First-principles data

Si₂Ti, (001)-oriented film, about 9 Å thick, with zirconium in place of the outermost titanium; DFT-LDA; average DOS within approximately ±0.2 eV of the Fermi level 0.619 states/eV per atom
B2 CuY(110), 14.8 Å thick; DFT (PBE); average DOS within approximately ±0.2 eV of the Fermi level 0.764 states/eV per atom
Co₂Ge₂Ni in P3m1; DFT-LDA; average DOS within approximately ±0.2 eV of the Fermi level 0.825 states/eV per atom; G_Hill 76.89 GPa; modulus of elasticity (Hill average) 205.2 GPa; elastic stiffness coefficient c11 330.0 GPa; elastic stiffness coefficient c12 192.4 GPa; elastic stiffness coefficient c13 103.1 GPa
TiHfCN in R3m, (11-20) surface, 4.7 Å film; DFT (r2SCAN); average DOS within approximately ±0.2 eV of the Fermi level 0.307 states/eV per atom
CdMg₃, (111)-oriented film, about 8 Å thick, with mercury in place of the outermost cadmium; revPBE (remark: doubtful); average DOS within approximately ±0.2 eV of the Fermi level 0.510 states/eV per atom
rock salt HoN; DFT-LDA (remark: doubtful); average DOS within approximately ±0.2 eV of the Fermi level 5.050 states/eV per atom; spin polarisation in the vicinity of the Fermi level -98.98 %
As₂Fe₂Rb in I4/mmm; DFT (PBEsol); average DOS within approximately ±0.2 eV of the Fermi level 0.811 states/eV per atom; spin polarisation in the vicinity of the Fermi level -63.92 %; maximum local spin moment 0.905 μ_B
SnGe3 in R3m; DFT (PBEsol); average DOS within approximately ±0.2 eV of the Fermi level 0.085 states/eV per atom
Mo in Im-3m; DFT (r2SCAN); average DOS within approximately ±0.2 eV of the Fermi level 0.572 states/eV per atom; mean Fermi speed 8.261 10⁵ m/s
MnTe₂Zn(101̄0) in P3̄m1, 10.7 Å thick; DFT (PBE); average DOS within approximately ±0.2 eV of the Fermi level 0.373 states/eV per atom; spin polarisation in the vicinity of the Fermi level 5.05 %; maximum local spin moment 4.255 μ_B
AlRu, (110)-oriented film, about 11 Å thick, with silicon in place of the outermost aluminum; DFT (PBE); average DOS within approximately ±0.2 eV of the Fermi level 0.760 states/eV per atom
HfO₄W(010) in Cmmm, 13.9 Å thick; DFT (PBEsol); average DOS within approximately ±0.2 eV of the Fermi level 0.658 states/eV per atom